Simulation summary

thermal atomic layer deposition of Ni2Al3 on the aluminum-terminated (10-11) surface of Ni2Al3 from Ni(N,N'-diisopropylacetamidinate)2 followed by AlH(CH3)2 (doses: 10 Pa for 2 s then 100 Pa for 10 s, with 5 s purges, iPr-amd: N,N'-diisopropylacetamidinate) was studied in a mean-field microkinetic model on optB88-vdW//rev-vdW-DF2 (worse than guessing on published processes) (remark: this model missed its lab check; the precursor already loosens a ligand as it lands; the model has no sink for the precursor's carbon, so any that stays limits growth; the cycles deposit an excess of the co-reactant's metal, off the film's composition, with solid AlN favoured; the co-reactant alone keeps depositing its own metal; not yet steady), where its net Al GPC at 200 °C equals 15000 atoms/nm² and its net Ni GPC at 200 °C equals 0.47 atoms/nm².
thermal ALD of CuAl on Al/Cu-terminated η2-CuAl(001) (axes b < c < a) from Cu(P(CH3)3)(acac), then Al(CH3)3, then H2 (doses: 10 Pa for 2 s then 100 Pa for 10 s then 100 Pa for 10 s, with 5 s purges, acac: acetylacetonate) was studied in a mean-field microkinetic model on rev-vdW-DF2 (worse than guessing on published processes) (remark: this model missed its lab check; growth from the precursor alone may be false; the model has no sink for the precursor's carbon, so any that stays limits growth; saturation is unsure, as dense layers rebuild the surface; no growth of CuAl, with solid Al2O3 favoured; that may be false, as this functional puts deposition too far uphill), where its net Al GPC at 100 °C equals 0.00 atoms/nm², its net Cu GPC at 100 °C equals 0.00 atoms/nm², its net Al GPC at 200 °C equals 0.00 atoms/nm² and its net Cu GPC at 200 °C equals 0.00 atoms/nm².
thermal ALD of Al3Ti on Al-terminated Al3Ti(110) from TiCpCl3, then Al(C2H5)3 (doses: 10 Pa for 2 s then 100 Pa for 10 s, with 5 s purges) was studied in a mean-field microkinetic model on r²SCAN+rVV10//rev-vdW-DF2 (worse than guessing on published processes) (remark: this model missed its lab check; the model has no sink for the precursor's carbon, so any that stays limits growth; no growth of Al3Ti, with solid TiC favoured; that may be false, as this functional puts deposition too far uphill), where its net Al GPC at 400 °C equals 0.00 atoms/nm² and its net Ti GPC at 400 °C equals 0.00 atoms/nm².
Within a mean-field microkinetic model on optB88-vdW//rev-vdW-DF2 (worse than guessing on published processes), thermal ALD of ZrAl3 on Al-terminated D023-ZrAl3(110) from Zr(N(CH3)2)4, then Al(CH3CH(CH2)CH3)3 (doses: 10 Pa for 2 s then 100 Pa for 10 s, with 5 s purges) (remark: this model missed its lab check; growth from the precursor alone may be false; the model has no sink for the precursor's carbon, so any that stays limits growth; saturation is unsure, as dense layers rebuild the surface; growth, off the film's composition, with solid AlN favoured; the co-reactant alone keeps depositing its own metal) is found to have a net Al GPC at 100 °C of 24 atoms/nm² and a net Zr GPC at 100 °C of 0.84 atoms/nm².
thermal ALD of CuAl2 on Al/Cu-terminated θ-CuAl2(101) from [CuCl]3, then Al(CH3)2Cl, then H2 (doses: 10 Pa for 2 s then 100 Pa for 10 s then 100 Pa for 10 s, with 5 s purges) was studied in a mean-field microkinetic model on rev-vdW-DF2 (worse than guessing on published processes) (remark: this model missed its lab check; growth may be false or begin too cold, as the functionals may put it too far downhill; growth from the precursor alone may be false; saturation is unsure, as dense layers rebuild the surface; self-limited growth, off the film's composition, with solid C favoured; the amount may depend on the film's assumed reach), where its net Al GPC at 400 °C equals 7.8 atoms/nm² and its net Cu GPC at 400 °C equals 18 atoms/nm².
Within a mean-field microkinetic model on optB88-vdW//rev-vdW-DF2 (worse than guessing on published processes), the thermal ALD cycle for NiAl on the Al-terminated (100) face of NiAl (first half-cycle Ni(Me-amd)2, second half-cycle AlH(CH3)2) (doses: 10 Pa for 2 s then 100 Pa for 10 s, with 5 s purges, Me-amd: N,N'-dimethylacetamidinate) (remark: this model missed its lab check; growth from the precursor alone may be false; the precursor already loosens a ligand as it lands; the model has no sink for the precursor's carbon, so any that stays limits growth; saturation is unsure, as dense layers rebuild the surface; unlimited, CVD-like growth from an endless supply of gas, off the film's composition, with solid C favoured; the co-reactant alone keeps depositing its own metal; not yet steady) is found to have a net Al GPC at 100 °C of 100 atoms/nm², a net Ni GPC at 100 °C of 3.9 atoms/nm², a net Al GPC at 200 °C of 7000 atoms/nm² and a net Ni GPC at 200 °C of 9.2 atoms/nm².
thermal ALD of RuAl on Al/Ru-terminated RuAl(110) from Ru(chd)(CO)3, then AlH(CH3)2 (doses: 10 Pa for 2 s then 100 Pa for 10 s, with 5 s purges, chd: 1,3-cyclohexadiene) was studied in a mean-field microkinetic model on rev-vdW-DF2 (worse than guessing on published processes) (remark: this model missed its lab check; growth from the precursor alone may be false; the model has no sink for the precursor's carbon, so any that stays limits growth; no growth of RuAl, with solid C favoured; that may be false, as this functional puts deposition too far uphill), where its net Al GPC at 100 °C equals 0.00 atoms/nm², its net Ru GPC at 100 °C equals 0.00 atoms/nm², its net Al GPC at 200 °C equals 0.00 atoms/nm², its net Ru GPC at 200 °C equals 0.00 atoms/nm², its net Al GPC at 400 °C equals 0.0054 atoms/nm² and its net Ru GPC at 400 °C equals 0.00 atoms/nm².
Within a mean-field microkinetic model on optB88-vdW//rev-vdW-DF2 (worse than guessing on published processes), thermal ALD of IrAl on Al/Ir-terminated IrAl(110) from Ir(EtCp)(cod), then Al(C2H5)3 (doses: 10 Pa for 2 s then 100 Pa for 10 s, with 5 s purges, cod: 1,5-cyclooctadiene) (remark: this model missed its lab check; the model has no sink for the precursor's carbon, so any that stays limits growth; no growth of IrAl; that may be false, as this functional puts deposition too far uphill; not yet steady) is found to have a net Al GPC at 200 °C of 0.00 atoms/nm² and a net Ir GPC at 200 °C of 0.00 atoms/nm².
Within a mean-field microkinetic model on RPBE//rev-vdW-DF2 (worse than guessing on published processes), three-step thermal ALD of RhAl from successive exposures of Al/Rh-terminated RhAl(110) to [Rh(acac)(CO)2], Al(CH3)3 and H2 (doses: 10 Pa for 2 s then 100 Pa for 10 s then 100 Pa for 10 s, with 5 s purges, acac: acetylacetonate) (remark: this model missed its lab check; the model has no sink for the precursor's carbon, so any that stays limits growth; saturation is unsure, as dense layers rebuild the surface; no growth of RhAl, with solid Al2O3 favoured; that may be false, as this functional puts deposition too far uphill) is found to have a net Al GPC at 200 °C of 0.00 atoms/nm², a net Rh GPC at 200 °C of 0.0091 atoms/nm², a net Al GPC at 300 °C of 0.084 atoms/nm² and a net Rh GPC at 300 °C of 0.065 atoms/nm².